single Sb atom on unsupported 1H-phase WS$_{2}$ monolayer with a pore left by removing one W and its full shell of six S
functional: HSE06+rVV10 on r2SCAN+rVV10 geometries
remark: the same calculation in r2SCAN+rVV10 missed its lab check; the empty opening is metastable
depth of the deepest binding site below the free-atom energy (positive if bound): 7.37 eV
energy at the global minimum site vs. adatom on the pristine sheet: -7.09 eV

Al in Fm$\bar{3}$m, cubic, N-O pair (interstitial N and interstitial O), 108-site supercell
functional: PBEsol on rescaled r2SCAN geometries
remark: not checked against measurements; takes r2SCAN's k-mesh correction, which is too large for this functional; the interaction reaches far, so further shells and periodic images may matter
E$_{bind}$ for the most energetically favourable geometry found (positive if bound): 0.321 eV

single Ru atom on unsupported 1H-phase WS$_{2}$ monolayer with a W vacancy and three of the S atoms bonded to it also missing, cut from the upper face
functional: rev-vdW-DF2 on r2SCAN+rVV10 geometries
remark: the same calculation in r2SCAN+rVV10 missed its lab check
depth of the deepest binding site below the free-atom energy (positive if bound): 7.92 eV
energy at the global minimum site vs. adatom on the pristine sheet: -5.05 eV

lone Ni atom on free-standing graphene with a six-atom hole made by deleting a single ring
functional: HSE06+rVV10 on r2SCAN+rVV10 geometries
remark: the same calculation in r2SCAN+rVV10 missed its lab check
depth of the deepest binding site below the free-atom energy (positive if bound): 5.53 eV
energy at the global minimum site vs. adatom on the pristine sheet: -4.96 eV

one Mn atom on a substrate-free 1H-MoSe$_{2}$ single layer with an isolated Se vacancy in the upper atomic plane of Se
functional: rev-vdW-DF2 on r2SCAN+rVV10 geometries
remark: the same calculation in r2SCAN+rVV10 missed its lab check
depth of the deepest binding site below the free-atom energy (positive if bound): 3.40 eV
E$_{TS}$ − E$_{free}$ atom for penetration through the sheet: -0.94 eV
energy at the global minimum site vs. adatom on the pristine sheet: -2.79 eV
transition-state energy for passing through the sheet, relative to an adatom on the pristine sheet: -0.32 eV

one Ga atom on a perfect, vacancy-free 1T-PtSe$_{2}$ ML sheet (freestanding)
functional: r2SCAN+rVV10
remark: this method missed its lab check; may not be converged
depth of the deepest binding site below the free-atom energy (positive if bound): 2.79 eV
E$_{TS}$ − E$_{free}$ atom for penetration through the sheet: -0.30 eV
energy of the Ga atom at its global minimum site, bulk Ga as reference: 0.24 eV
formation energy of the pass-through transition state, referenced to bulk Ga: 2.73 eV

Cu in Fm$\bar{3}$m, cubic, Al-N pair (Al on Cu's site and interstitial N), 108-site supercell
functional: RPBE on rescaled r2SCAN geometries
remark: not checked against measurements
E$_{bind}$ for the most energetically favourable geometry found (positive if bound): 0.407 eV

one In atom on ideal, vacancy-free freestanding monolayer graphene
functional: r2SCAN+rVV10
remark: this method missed its lab check; may not be converged
depth of the deepest binding site below the free-atom energy (positive if bound): 0.94 eV
E$_{TS}$ − E$_{free}$ atom for penetration through the sheet: 10.96 eV
energy of the In atom at its global minimum site, bulk In as reference: 1.70 eV
formation energy of the pass-through transition state, referenced to bulk In: 13.61 eV